Simulation summary

tetragonal UCoP₂ (#129), +1% axial strain in the [001] direction; DFT (r2SCAN); density of states N(E) averaged over approximately E_F ± 0.2 eV 0.690 states/eV per atom; spin polarization around the Fermi energy 66.05 %; largest single-site spin moment (m_max) 2.066 μ_B
trigonal Co₂AlGa₂ (#164); hybrid DFT (HSE06); bulk modulus 157 GPa
Mg2Cd3S5 (I-4m2); mBEEF; theoretical minimum direct band gap 2.654 eV
tetragonal Cu₂SiP₂ (#122); PET-OMAD-S (machine-learned potential); G_VRH 35.63 GPa; Young's modulus E in the Hill approximation 96.73 GPa; elastic constant C11 196.2 GPa; elastic constant C12 56.85 GPa; elastic constant C13 88.04 GPa; elastic constant C33 159.7 GPa
Ru3Ni7 (C2/m); hybrid DFT (HSE06); density of states N(E) averaged over approximately E_F ± 0.2 eV 0.312 states/eV per atom; spin polarization around the Fermi energy -8.40 %; largest single-site spin moment (m_max) 2.086 μ_B
monoclinic Tl₄HClBr₂ (#10); DFT (PBEsol) (remark: without LO-TO splitting); top zone-centre optical mode 435 cm^-1
tetragonal ZrIr₂Pt (#123); hybrid DFT (HSE06); theoretical band-gap energy 0.00 eV
triclinic C₈H₇ClO₂Ru (#2), under biaxial strain of +3% in the (001) plane; B1WC; theoretical minimum direct band gap 3.995 eV
monoclinic PdPt₂PTe (#11); hybrid DFT (HSE06); density of states N(E) averaged over approximately E_F ± 0.2 eV 0.300 states/eV per atom
triclinic Sr₂IrBiO₆ (#2); DFT (LDA) (remark: not the ground state); magnetic moment 0.07 Bohr magnetons per atom
hexagonal AgHgAl₂O₄ (#187); DFT (r2SCAN); V/N 11.6 A^3/atom
orthorhombic Fe₇Ni₅ (#25); DFT (PBEsol); E_f 0.02 eV atom⁻¹
RbInBiH (P3m1); MACE-MPA-0 (machine-learned potential); bulk modulus 20 GPa
tetragonal AgCu₂Cl₄ (#111), under 2 GPa; DFT (r2SCAN); volume strain ε_V -6.823 %
tetragonal FeRh₄AuGa₂ (#123); DFT (LDA) (remark: without LO-TO splitting); top zone-centre optical mode 260 cm^-1
monoclinic Ti₂Zr₂Se₇Te (#6); r²SCAN+D3(BJ); E_f -1.36 eV atom⁻¹
ordered SnSe₀.₅Te₀.₅, atomically thin sheet, +2% in-plane biaxial strain; vdW-DF3-opt2; EA 3.66 eV
rhombohedral Hf₅ZrO₃ (#146); DFT (r2SCAN); bulk modulus 185 GPa
Co4NiCu3 (R-3m), -0.5% biaxial strain in the (10-10) plane; EAM (force field); strain energy E_s 0.490 meV/atom; direction-averaged in-plane stress σ_ip (positive for tension) -1.393 GPa
cubic CaAu₄Sn (#216); revTPSS; density of states N(E) averaged over approximately E_F ± 0.2 eV 0.232 states/eV per atom
monoclinic Rb₂Au₂HfTe₄ (#12); MS-B86bl (remark: doubtful: it includes the strain energy of another functional's geometry); E_f -0.67 eV atom⁻¹
monoclinic arsenic monosulfide (#12); rVV10; density of states N(E) averaged over approximately E_F ± 0.2 eV 0.091 states/eV per atom
tetragonal chromium(II) oxide (#131), under biaxial strain of -2.4% in the (001) plane; WC; magnetic moment 0.00 Bohr magnetons per atom
monoclinic AuInGeSe₂S₂ (#5), -1.6% axial strain in the [100] direction; PBEsol0; theoretical band-gap energy 2.26 eV